Co1 Pd1 (space group #187) by PBEsol → volume 13 A^3/atom
trigonal K1.5Na0.5CrO4, -1% uniaxial strain along [0001] by LDA → energy difference ΔE with respect to the unstrained lattice 0.428 meV/atom, axial stress under uniaxial loading (tensile positive) -0.962 GPa
ordered CsCl0.5Br0.5 (space group #123), +3.6% biaxial strain in the (001) plane, other dimensions held by PBEsol → softest optical mode frequency at q = 0 (negative if unstable) 27.74 cm⁻¹
Cs2 O3 Pb1 (space group #36), at 4 GPa by PBEsol+D3 → volume 20 A^3/atom
Al1 Ga2 N4 Y1 (space group #111) by revTPSS → me* 0.20 m_e
Ag1 Au1 (space group #166) by EAM (force field) → volume 17 A^3/atom
B1 In2 N4 Sc1 (space group #156) by r2SCAN+SOC → me* 0.21 m_e
Ag2 Co3 Cu1 (space group #156), +0.8% biaxial strain in the (0001) plane by PBE → lattice parameter along the a axis 2.694 Å, lattice constant c 26.05 Å, crystallographic density Dx 9.253 g/cc, average nearest-neighbor distance 2.566 Å, smallest first-neighbour distance of silver 2.694 Å, distance from Ag to its farthest first-shell neighbor 2.797 Å